DFT results

Formula, Space group, Method, Result
Sc2AgSn, P4/mmm, r2SCAN, ρλ figure of merit along the worst transport axis 18.7 ×10⁻¹⁶ Ω m²
Hf2TiNiPd3As4, Pm, r2SCAN, ρλ figure of merit along the worst transport axis 456 ×10⁻¹⁶ Ω m²
Sc5Co4Ni, "P4/mmm, tetragonal", r2SCAN, ρλ figure of merit along the worst transport axis 17.0 ×10⁻¹⁶ Ω m²; spin polarization of the current 59 %
La2PdCu, P21/m, r2SCAN, ρλ figure of merit along the worst transport axis 17.2 ×10⁻¹⁶ Ω m²
SrLa2Bi2, "P4/mbm, tetragonal", r2SCAN+rVV10, ρλ figure of merit along the worst transport axis 112 ×10⁻¹⁶ Ω m²
Mn2Si, P63/mmc, r2SCAN, ρλ figure of merit along the worst transport axis 16.1 ×10⁻¹⁶ Ω m²; spin polarization of the current 85 %
CaAu2Si2, "I4/mmm, tetragonal", r2SCAN, ρλ figure of merit along the worst transport axis 16.1 ×10⁻¹⁶ Ω m²
La2MnC4, "Ibam, orthorhombic", r2SCAN, ρλ figure of merit along the worst transport axis 47.8 ×10⁻¹⁶ Ω m²